Formula  Space group  Functional  Remark  Net moment [μB per atom]
Sr2GaSbO6  R3  HSE06  -  0.00
CdSnSBr2  Cmcm  r2SCAN+rVV10  -  0.00
Pb2InI5  I4/mcm  r2SCAN+rVV10  -  0.00
HfIrSi  Pnma  r2SCAN  -  0.00
Ba2CuSi2P  P3m1  r2SCAN+rVV10  -  0.00
Cs2AgPdI5  P4/mmm  r2SCAN+rVV10  -  0.00
Ba2BeP2  Ibam  r2SCAN+rVV10  -  0.00
SrGa8  I4/mmm  PBEsol  -  0.00
Th3Pt5  P-62m  r2SCAN  -  0.00
RbGeCl3 (rubidium germanium chloride)  P21/m  r2SCAN  -  0.00
TbNi2In  Fm-3m  r2SCAN  4f moments left out  0.00
LiIr2Ga  Fm-3m  PBEsol  -  0.00
MgMn2As2  P-3m1  r2SCAN+rVV10  -  0.00
Ho4Sn3S12  R3c  r2SCAN+rVV10  4f moments left out  0.00
BaPoF6  R-3  r2SCAN  -  0.00
RbPdH2  P4/mmm  r2SCAN  -  0.00